- monoclinic hafnia (#14), oxygen vacancy neighboring a lutetium substitutional on hafnium, on the O site with 3 Hf neighbours at a mean 2.08 Å, net spin 0 μB at charge +1 and 1 μB at charge 0, in a metastable form at charge 0: DD-r2SCAN (remark: such values missed their lab check) Franck–Condon energy E<sub>FC</sub> in final charge state +1, from the ground-state geometry of initial charge state 0 1.35 eV, Huang–Rhys factor on the q = +1 potential energy surface, starting from the q = 0 structure 45, effective harmonic phonon energy of the q = +1 potential energy curve in the +1/0 configuration coordinate diagram 26 meV, Franck–Condon energy E<sub>FC</sub> in final charge state 0, from the ground-state geometry of initial charge state +1 1.37 eV, Huang–Rhys factor on the q = 0 potential energy surface, starting from the q = +1 structure 44, effective harmonic phonon energy of the q = 0 potential energy curve in the +1/0 configuration coordinate diagram 27 meV
- monoclinic ZrO2 (P21/c), Pt on Zr's site, net spin 1 μB at charge -3 and 0 μB at charge -4, in a metastable form at charge -3: HISS (remark: it has rearranged away from the named sites; one charge is never the lowest (negative U); such values missed their lab check) Franck–Condon energy E<sub>FC</sub> in final charge state -3, from the ground-state geometry of initial charge state -4 1.33 eV, Huang–Rhys factor on the q = -3 potential energy surface, starting from the q = -4 structure 48, effective harmonic phonon energy of the q = -3 potential energy curve in the -3/-4 configuration coordinate diagram 23 meV, Franck–Condon energy E<sub>FC</sub> in final charge state -4, from the ground-state geometry of initial charge state -3 1.56 eV, Huang–Rhys factor on the q = -4 potential energy surface, starting from the q = -3 structure 65, effective harmonic phonon energy of the q = -4 potential energy curve in the -3/-4 configuration coordinate diagram 21 meV
- beta-gallium(III) oxide (#12), niobium substitutional on gallium, on the Ga site with 6 O neighbours at a mean 2.00 Å, net spin 0 μB at charge +2 and 1 μB at charge +1: hybrid DFT (HSE06) (remark: such values missed their lab check) Franck–Condon energy E<sub>FC</sub> in final charge state +2, from the ground-state geometry of initial charge state +1 1.06 eV, Huang–Rhys factor on the q = +2 potential energy surface, starting from the q = +1 structure 21, effective harmonic phonon energy of the q = +2 potential energy curve in the +2/+1 configuration coordinate diagram 44 meV, Franck–Condon energy E<sub>FC</sub> in final charge state +1, from the ground-state geometry of initial charge state +2 1.08 eV, Huang–Rhys factor on the q = +1 potential energy surface, starting from the q = +2 structure 22, effective harmonic phonon energy of the q = +1 potential energy curve in the +2/+1 configuration coordinate diagram 43 meV
- sapphire (aluminum oxide), indium substitutional on aluminum, net spin 0 μB at charge 0 and 1 μB at charge -1: HISS (remark: one charge is never the lowest (negative U); such values missed their lab check) Franck–Condon energy E<sub>FC</sub> in final charge state 0, from the ground-state geometry of initial charge state -1 1.77 eV, Huang–Rhys factor on the q = 0 potential energy surface, starting from the q = -1 structure 38, effective harmonic phonon energy of the q = 0 potential energy curve in the 0/-1 configuration coordinate diagram 41 meV, effective harmonic phonon energy of the q = -1 potential energy curve in the 0/-1 configuration coordinate diagram 40 meV, spectral width of the emission at T = 0 K (h⁺ capture, initial q = -1) 0.73 eV
- aluminum nitride, native nitrogen interstitial, net spin 0 μB at charge +3 and 1 μB at charge +2: HISS (remark: such values missed their lab check) Franck–Condon energy E<sub>FC</sub> in final charge state +3, from the ground-state geometry of initial charge state +2 1.37 eV, Huang–Rhys factor on the q = +3 potential energy surface, starting from the q = +2 structure 17, effective harmonic phonon energy of the q = +3 potential energy curve in the +3/+2 configuration coordinate diagram 77 meV, Franck–Condon energy E<sub>FC</sub> in final charge state +2, from the ground-state geometry of initial charge state +3 1.89 eV, Huang–Rhys factor on the q = +2 potential energy surface, starting from the q = +3 structure 20, effective harmonic phonon energy of the q = +2 potential energy curve in the +3/+2 configuration coordinate diagram 93 meV
- zinc-blende GaAs (F-43m), N on As's site next to a vacancy of As, net spin 1 μB at charge 0 and 0 μB at charge -1, in a metastable form at charge 0: DD-r2SCAN (remark: one charge is never the lowest (negative U); such values missed their lab check) Franck–Condon energy E<sub>FC</sub> in final charge state -1, from the ground-state geometry of initial charge state 0 0.55 eV
- gallium(III) nitride, nitrogen vacancy neighboring a magnesium substitutional on gallium, net spin 1 μB at charge +1 and 0 μB at charge 0: hybrid DFT (HSE06) (remark: one charge is never the lowest (negative U); such values missed their lab check) Franck–Condon energy E<sub>FC</sub> in final charge state +1, from the ground-state geometry of initial charge state 0 0.84 eV, Huang–Rhys factor on the q = +1 potential energy surface, starting from the q = 0 structure 35, effective harmonic phonon energy of the q = +1 potential energy curve in the +1/0 configuration coordinate diagram 21 meV, Franck–Condon energy E<sub>FC</sub> in final charge state 0, from the ground-state geometry of initial charge state +1 0.96 eV, Huang–Rhys factor on the q = 0 potential energy surface, starting from the q = +1 structure 35, effective harmonic phonon energy of the q = 0 potential energy curve in the +1/0 configuration coordinate diagram 25 meV
- diamond cubic Si (Fd-3m), Au on Si's site next to Se on Si's site, net spin 1 μB at charge 0 and 0 μB at charge -1: DD-r2SCAN (remark: such values missed their lab check) Franck–Condon energy E<sub>FC</sub> in final charge state 0, from the ground-state geometry of initial charge state -1 0.15 eV, Huang–Rhys factor on the q = 0 potential energy surface, starting from the q = -1 structure 9.2, effective harmonic phonon energy of the q = 0 potential energy curve in the 0/-1 configuration coordinate diagram 16 meV, Franck–Condon energy E<sub>FC</sub> in final charge state -1, from the ground-state geometry of initial charge state 0 0.13 eV, Huang–Rhys factor on the q = -1 potential energy surface, starting from the q = 0 structure 8.4, effective harmonic phonon energy of the q = -1 potential energy curve in the 0/-1 configuration coordinate diagram 15 meV
- argutite (germania), chromium substitutional on germanium, net spin 1 μB at charge +1 and 2 μB at charge 0: HISS (remark: a lower electronic state was found; such values missed their lab check) Franck–Condon energy E<sub>FC</sub> in final charge state +1, from the ground-state geometry of initial charge state 0 0.83 eV, Huang–Rhys factor on the q = +1 potential energy surface, starting from the q = 0 structure 11, effective harmonic phonon energy of the q = +1 potential energy curve in the +1/0 configuration coordinate diagram 68 meV, Franck–Condon energy E<sub>FC</sub> in final charge state 0, from the ground-state geometry of initial charge state +1 0.88 eV, Huang–Rhys factor on the q = 0 potential energy surface, starting from the q = +1 structure 11, effective harmonic phonon energy of the q = 0 potential energy curve in the +1/0 configuration coordinate diagram 70 meV
- IGZO (#10), fluorine interstitial defect neighboring a tin substitutional on gallium, with its cations ordered, net spin 1 μB at charge +1 and 0 μB at charge 0: hybrid DFT (HSE06) (remark: from an extrapolated curve; such values missed their lab check) Franck–Condon energy E<sub>FC</sub> in final charge state +1, from the ground-state geometry of initial charge state 0 1.31 eV
- CuAu-I ordered In<sub>0.5</sub>Ga<sub>0.5</sub>As, gold substitutional on gallium, net spin 0 μB at charge 0 and 1 μB at charge -1: hybrid DFT (HSE06) (remark: the spin is unsure; such values missed their lab check) Franck–Condon energy E<sub>FC</sub> in final charge state 0, from the ground-state geometry of initial charge state -1 0.08 eV, Huang–Rhys factor on the q = 0 potential energy surface, starting from the q = -1 structure 6.2, effective harmonic phonon energy of the q = 0 potential energy curve in the 0/-1 configuration coordinate diagram 11 meV, Franck–Condon energy E<sub>FC</sub> in final charge state -1, from the ground-state geometry of initial charge state 0 0.09 eV, Huang–Rhys factor on the q = -1 potential energy surface, starting from the q = 0 structure 6.6, effective harmonic phonon energy of the q = -1 potential energy curve in the 0/-1 configuration coordinate diagram 11 meV
- hafnon (hafnium orthosilicate), iron substitutional on hafnium, net spin 7 μB at charge +1 and 6 μB at charge 0, in a metastable form at charge 0: HISS (remark: from an extrapolated curve; such values missed their lab check) Franck–Condon energy E<sub>FC</sub> in final charge state +1, from the ground-state geometry of initial charge state 0 1.48 eV, Huang–Rhys factor on the q = +1 potential energy surface, starting from the q = 0 structure 41
- rutile (titania), nickel substitutional on titanium, net spin 0 μB at charge 0 and 1 μB at charge -1: DD-r2SCAN (remark: the same atoms are lower as another defect; the spin is unsure; a lower electronic state was found; depends on the cell's size; such values missed their lab check) Franck–Condon energy E<sub>FC</sub> in final charge state 0, from the ground-state geometry of initial charge state -1 0.99 eV, Huang–Rhys factor on the q = 0 potential energy surface, starting from the q = -1 structure 27, effective harmonic phonon energy of the q = 0 potential energy curve in the 0/-1 configuration coordinate diagram 30 meV, Franck–Condon energy E<sub>FC</sub> in final charge state -1, from the ground-state geometry of initial charge state 0 1.04 eV, Huang–Rhys factor on the q = -1 potential energy surface, starting from the q = 0 structure 27, effective harmonic phonon energy of the q = -1 potential energy curve in the 0/-1 configuration coordinate diagram 32 meV
- tetragonal SrTiO3 (I4/mcm), Os on Ti's site, net spin 1 μB at charge -1 and 0 μB at charge -2: HISS (remark: depends on the cell's size; may include a distortion of the host itself; such values missed their lab check) Franck–Condon energy E<sub>FC</sub> in final charge state -1, from the ground-state geometry of initial charge state -2 0.63 eV, Huang–Rhys factor on the q = -1 potential energy surface, starting from the q = -2 structure 13, effective harmonic phonon energy of the q = -1 potential energy curve in the -1/-2 configuration coordinate diagram 32 meV, Franck–Condon energy E<sub>FC</sub> in final charge state -2, from the ground-state geometry of initial charge state -1 0.61 eV, Huang–Rhys factor on the q = -2 potential energy surface, starting from the q = -1 structure 13, effective harmonic phonon energy of the q = -2 potential energy curve in the -1/-2 configuration coordinate diagram 32 meV
- low quartz (silicon dioxide), native oxygen interstitial neighboring a zirconium substitutional on silicon, net spin 1 μB at charge -1 and 0 μB at charge -2, in a metastable form at charge -2: HISS (remark: such values missed their lab check) Franck–Condon energy E<sub>FC</sub> in final charge state -1, from the ground-state geometry of initial charge state -2 2.39 eV, Franck–Condon energy E<sub>FC</sub> in final charge state -2, from the ground-state geometry of initial charge state -1 2.50 eV
- 4H-silicon carbide, phosphorus substitutional on carbon neighboring an arsenic substitutional on silicon, on the hexagonal site of C and the quasi-cubic site of Si, net spin 0 μB at charge +2 and 1 μB at charge +1, in a metastable form at charge +2: HISS (remark: the same atoms are lower as another defect; one charge is never the lowest (negative U); the pair isn't bound at some charges; from an extrapolated curve; such values missed their lab check) Franck–Condon energy E<sub>FC</sub> in final charge state +1, from the ground-state geometry of initial charge state +2 0.50 eV, Huang–Rhys factor on the q = +1 potential energy surface, starting from the q = +2 structure 14
- rutile stannic oxide, mercury substitutional on tin, net spin 1 μB at charge -1 and 0 μB at charge -2: DFT (r2SCAN) (remark: such values missed their lab check) Franck–Condon energy E<sub>FC</sub> in final charge state -1, from the ground-state geometry of initial charge state -2 0.65 eV, Huang–Rhys factor on the q = -1 potential energy surface, starting from the q = -2 structure 13, effective harmonic phonon energy of the q = -1 potential energy curve in the -1/-2 configuration coordinate diagram 40 meV, Franck–Condon energy E<sub>FC</sub> in final charge state -2, from the ground-state geometry of initial charge state -1 0.71 eV, Huang–Rhys factor on the q = -2 potential energy surface, starting from the q = -1 structure 14, effective harmonic phonon energy of the q = -2 potential energy curve in the -1/-2 configuration coordinate diagram 42 meV
- zinc(II) oxide, phosphorus substitutional on oxygen, net spin 0 μB at charge +3 and 1 μB at charge +2, in a metastable form at charge +3: hybrid DFT (HSE06) (remark: the same atoms are lower as another defect; a lower electronic state was found; it has rearranged away from the named sites; one charge is never the lowest (negative U); such values missed their lab check) Franck–Condon energy E<sub>FC</sub> in final charge state +3, from the ground-state geometry of initial charge state +2 2.54 eV
- zinc-blende InP (F-43m), Ba on In's site: r2SCAN+rVV10 with HSE06 band edges (remark: unreliable, as a larger cell changes the relaxation energy greatly; this method missed its lab check on levels) relaxation energy for hole capture in charge state -1 0.35 eV
- HfZrO4 (Pc), F on O's site next to interstitial H, on the O site with 1 Hf + 2 Zr neighbours at a mean 2.11 Å, net spin 1 μB at charge -1 and 0 μB at charge -2: DD-r2SCAN (remark: one charge is never the lowest (negative U); such values missed their lab check) Franck–Condon energy E<sub>FC</sub> in final charge state -1, from the ground-state geometry of initial charge state -2 1.35 eV
- zinc-blende ZnS (#216), zinc vacancy, net spin 0 μB at charge 0 and 1 μB at charge -1: HISS (remark: one charge is never the lowest (negative U); from an extrapolated curve; such values missed their lab check) Franck–Condon energy E<sub>FC</sub> in final charge state 0, from the ground-state geometry of initial charge state -1 2.01 eV
- CaF2 (Fm-3m), Y on Ca's site, net spin 1 μB at charge 0 and 0 μB at charge -1, in a metastable form at charge -1: HISS (remark: one charge is never the lowest (negative U); one charge would lose its carrier to a band; from an extrapolated curve; such values missed their lab check) Franck–Condon energy E<sub>FC</sub> in final charge state -1, from the ground-state geometry of initial charge state 0 1.27 eV, Huang–Rhys factor on the q = -1 potential energy surface, starting from the q = 0 structure 29
- germanium, substitutional phosphorus atom neighboring a substitutional arsenic atom, net spin 0 μB at charge +2 and 1 μB at charge +1: DFT (r2SCAN) (remark: the pair isn't bound at some charges; such values missed their lab check) Franck–Condon energy E<sub>FC</sub> in final charge state +2, from the ground-state geometry of initial charge state +1 0.25 eV, Huang–Rhys factor on the q = +2 potential energy surface, starting from the q = +1 structure 14, effective harmonic phonon energy of the q = +2 potential energy curve in the +2/+1 configuration coordinate diagram 18 meV, effective harmonic phonon energy of the q = +1 potential energy curve in the +2/+1 configuration coordinate diagram 14 meV
- ZnTe (F-43m), Sb on Zn's site, net spin 1 μB at charge 0 and 0 μB at charge -1: DD-r2SCAN (remark: such values missed their lab check) Franck–Condon energy E<sub>FC</sub> in final charge state 0, from the ground-state geometry of initial charge state -1 0.75 eV, Franck–Condon energy E<sub>FC</sub> in final charge state -1, from the ground-state geometry of initial charge state 0 0.49 eV
- bixbyite yttria, native oxygen interstitial, net spin 0 μB at charge +2 and 1 μB at charge +1: DD-r2SCAN (remark: such values missed their lab check) Franck–Condon energy E<sub>FC</sub> in final charge state +1, from the ground-state geometry of initial charge state +2 4.64 eV
- zinc-blende Si<sub>0.5</sub>Ge<sub>0.5</sub>, hydrogen interstitial defect neighboring a germanium vacancy, an ordered alloy, net spin 0 μB at charge -1 and 1 μB at charge -2: DD-r2SCAN (remark: the same atoms are lower as another defect; the spin is unsure; such values missed their lab check) Franck–Condon energy E<sub>FC</sub> in final charge state -1, from the ground-state geometry of initial charge state -2 0.18 eV, Huang–Rhys factor on the q = -1 potential energy surface, starting from the q = -2 structure 14, effective harmonic phonon energy of the q = -1 potential energy curve in the -1/-2 configuration coordinate diagram 13 meV, Franck–Condon energy E<sub>FC</sub> in final charge state -2, from the ground-state geometry of initial charge state -1 0.14 eV, Huang–Rhys factor on the q = -2 potential energy surface, starting from the q = -1 structure 13, effective harmonic phonon energy of the q = -2 potential energy curve in the -1/-2 configuration coordinate diagram 11 meV
- 2H-WS2 (P63/mmc), N on S's site, net spin 1 μB at charge 0 and 0 μB at charge -1: HISS (remark: such values missed their lab check) Franck–Condon energy E<sub>FC</sub> in final charge state 0, from the ground-state geometry of initial charge state -1 0.02 eV, Huang–Rhys factor on the q = 0 potential energy surface, starting from the q = -1 structure 0.95, effective harmonic phonon energy of the q = 0 potential energy curve in the 0/-1 configuration coordinate diagram 23 meV, Franck–Condon energy E<sub>FC</sub> in final charge state -1, from the ground-state geometry of initial charge state 0 0.02 eV, Huang–Rhys factor on the q = -1 potential energy surface, starting from the q = 0 structure 1.0, effective harmonic phonon energy of the q = -1 potential energy curve in the 0/-1 configuration coordinate diagram 23 meV
- β-Si3N4 (P63/m), C on N's site next to a vacancy of N, on the N site with 3 Si neighbours at a mean 1.73 Å and the N site with 3 Si neighbours at a mean 1.74 Å, net spin 1 μB at charge +1 and 0 μB at charge 0, in a metastable form at charge +1: DFT (r2SCAN) (remark: one charge is never the lowest (negative U); from an extrapolated curve; such values missed their lab check) Franck–Condon energy E<sub>FC</sub> in final charge state +1, from the ground-state geometry of initial charge state 0 0.78 eV, Huang–Rhys factor on the q = +1 potential energy surface, starting from the q = 0 structure 23
- bixbyite In2O3 (Ia-3), Ag on In's site, on the In site with 6 O neighbours at a mean 2.19 Å, net spin 1 μB at charge +1 and 0 μB at charge 0, in a metastable form at charge +1: hybrid DFT (HSE06) (remark: such values missed their lab check) Franck–Condon energy E<sub>FC</sub> in final charge state +1, from the ground-state geometry of initial charge state 0 0.66 eV, Huang–Rhys factor on the q = +1 potential energy surface, starting from the q = 0 structure 17, effective harmonic phonon energy of the q = +1 potential energy curve in the +1/0 configuration coordinate diagram 33 meV, Franck–Condon energy E<sub>FC</sub> in final charge state 0, from the ground-state geometry of initial charge state +1 0.78 eV, Huang–Rhys factor on the q = 0 potential energy surface, starting from the q = +1 structure 20, effective harmonic phonon energy of the q = 0 potential energy curve in the +1/0 configuration coordinate diagram 33 meV
- 2H-tungsten diselenide (#194), rhenium substitutional on tungsten, net spin 0 μB at charge +1 and 1 μB at charge 0: hybrid DFT (HSE06) (remark: such values missed their lab check) Franck–Condon energy E<sub>FC</sub> in final charge state +1, from the ground-state geometry of initial charge state 0 0.29 eV, Huang–Rhys factor on the q = +1 potential energy surface, starting from the q = 0 structure 20, effective harmonic phonon energy of the q = +1 potential energy curve in the +1/0 configuration coordinate diagram 15 meV, Franck–Condon energy E<sub>FC</sub> in final charge state 0, from the ground-state geometry of initial charge state +1 0.18 eV, Huang–Rhys factor on the q = 0 potential energy surface, starting from the q = +1 structure 13, effective harmonic phonon energy of the q = 0 potential energy curve in the +1/0 configuration coordinate diagram 14 meV
- BN (F-43m), interstitial H, net spin 0 μB at charge +1 and 1 μB at charge 0: hybrid DFT (HSE06) (remark: such values missed their lab check) Franck–Condon energy E<sub>FC</sub> in final charge state +1, from the ground-state geometry of initial charge state 0 0.76 eV, Huang–Rhys factor on the q = +1 potential energy surface, starting from the q = 0 structure 7.6, effective harmonic phonon energy of the q = +1 potential energy curve in the +1/0 configuration coordinate diagram 92 meV, Franck–Condon energy E<sub>FC</sub> in final charge state 0, from the ground-state geometry of initial charge state +1 0.98 eV, Huang–Rhys factor on the q = 0 potential energy surface, starting from the q = +1 structure 8.4, effective harmonic phonon energy of the q = 0 potential energy curve in the +1/0 configuration coordinate diagram 111 meV
- wurtzite BeO (P63mc), vacancy of Be, net spin 1 μB at charge -1 and 0 μB at charge -2: hybrid DFT (HSE06) (remark: such values missed their lab check) Franck–Condon energy E<sub>FC</sub> in final charge state -1, from the ground-state geometry of initial charge state -2 0.92 eV, Huang–Rhys factor on the q = -1 potential energy surface, starting from the q = -2 structure 8.9, effective harmonic phonon energy of the q = -1 potential energy curve in the -1/-2 configuration coordinate diagram 90 meV, Franck–Condon energy E<sub>FC</sub> in final charge state -2, from the ground-state geometry of initial charge state -1 1.31 eV, Huang–Rhys factor on the q = -2 potential energy surface, starting from the q = -1 structure 11, effective harmonic phonon energy of the q = -2 potential energy curve in the -1/-2 configuration coordinate diagram 108 meV